{"compound": "Y3BiO4Se2", "space_group": "Amm2", "method": "r²SCAN", "m_e* [m_e]": 0.93}
{"compound": "NaBiTi₂O₆", "space_group": "#99", "system": "pressure: 8 GPa", "method": "optB88-vdW", "remark": "doubtful", "m_e* [m_e]": 0.73}
{"compound": "ordered Hf₀.₅Zr₀.₅GeO₄", "space_group": "#47", "method": "PBE", "m_e* [m_e]": 0.26}
{"compound": "Cs2NaInCl6", "space_group": "Fm-3m", "system": "-0.8% biaxial strain in the (001) plane", "method": "PBE", "m_e* [m_e]": 0.44}
{"compound": "Cd4SSe2Te", "space_group": "P3m1", "method": "r²SCAN", "m_e* [m_e]": 0.10}
{"compound": "AlSb", "experiment": "electron mass 0.39 m_e (zincblende)", "method": "mBJ", "remark": "doubtful", "m_e* [m_e]": 0.20}
{"compound": "BiYO₂Te", "space_group": "#107", "method": "AM05", "m_e* [m_e]": 0.19}
{"compound": "PbTe", "space_group": "#63", "experiment": "PbTe (halite, Fm-3m): electron mass 0.21 m_e (density-of-states)", "method": "r²SCAN", "m_e* [m_e]": 0.20}
{"compound": "InGa₃Al₂N₆", "space_group": "#8", "system": "+2% uniaxial deformation along [010]", "method": "RPBE", "m_e* [m_e]": 0.20}
{"compound": "ordered MgSn₀.₅Ge₀.₅O₃", "space_group": "#146", "system": "-2% (112̄0) biaxial strain", "method": "PBE+D3(BJ)", "m_e* [m_e]": 0.32}
{"compound": "ScTaO₄", "space_group": "#115", "method": "PBEsol", "remark": "doubtful", "m_e* [m_e]": 0.65}
{"compound": "hexagonal BN", "system": "+2% uniaxial deformation along [0001]", "method": "rev-vdW-DF2", "m_e* [m_e]": 0.55}
{"compound": "Sn₃S₅Se", "space_group": "#156", "system": "pressure: 1 GPa", "method": "PBE+D3(BJ)", "m_e* [m_e]": 0.33}
{"compound": "ZrSiC₂", "space_group": "#186", "method": "PBEsol", "m_e* [m_e]": 0.45}
{"compound": "PbCdSSe", "space_group": "#160", "system": "+3% biaxial strain in (0001), no Poisson relaxation", "method": "LAK", "m_e* [m_e]": 0.29}
{"compound": "Rb₅AuSe₃", "space_group": "#189", "system": "using the Rb₅AgSe₃ cell parameters", "method": "PBE", "m_e* [m_e]": 0.25}
{"compound": "CdF₂", "space_group": "#60", "experiment": "CdF2 (Fm-3m): electron mass 0.4 m_e", "method": "PBE", "m_e* [m_e]": 0.42}
{"compound": "Cs₃CdCl₅", "space_group": "#140", "method": "PBE", "m_e* [m_e]": 0.54}
{"compound": "Te2SnO6", "space_group": "P21/c", "method": "PW91", "m_e* [m_e]": 1.43}
{"compound": "Ba₃ZrTi₂O₉", "space_group": "#25", "method": "r²SCAN+rVV10", "m_e* [m_e]": 0.81}
{"compound": "Ca₂SrTi₃O₉", "space_group": "#38", "system": "-4.5% uniaxial deformation along [100], cell otherwise fixed", "method": "PBEsol", "m_e* [m_e]": 0.62}
{"compound": "CaMg₂Bi₂", "space_group": "#164", "method": "PBE", "m_e* [m_e]": 0.04}
{"compound": "Cd2Ta2O7", "space_group": "Fd-3m", "method": "PBE", "m_e* [m_e]": 0.31}
{"compound": "ScGa3O6", "space_group": "Cm", "method": "rSCAN", "m_e* [m_e]": 0.32}
{"compound": "Na₆Cl₅Br", "space_group": "#65", "system": "-0.5% (010) biaxial strain", "method": "rev-vdW-DF2", "m_e* [m_e]": 0.38}
{"compound": "Pb₂BiTaO₆", "space_group": "#148", "method": "PBEsol", "m_e* [m_e]": 0.69}
{"compound": "La₂YLuO₆", "space_group": "#156", "system": "-2% (0001) biaxial strain", "method": "PBE", "m_e* [m_e]": 1.67}
{"compound": "Li5Cl4Br", "space_group": "I4/mmm", "system": "at 16 GPa", "method": "PW91", "m_e* [m_e]": 0.41}
{"compound": "CuAu-ordered GaAs₀.₅P₀.₅", "method": "PW91", "m_e* [m_e]": 0.05}
{"compound": "SnGeO₃", "space_group": "#12", "method": "vdW-DF-cx", "m_e* [m_e]": 0.45}
{"compound": "ordered SnS₀.₅Se₀.₅", "space_group": "#38", "method": "rVV10", "m_e* [m_e]": 0.22}
{"compound": "ordered Y₃Sc₀.₅Al₀.₅N₄", "space_group": "#12", "method": "RPBE", "remark": "doubtful: the gap is so narrow that the bands may be inverted", "m_e* [m_e]": 0.20}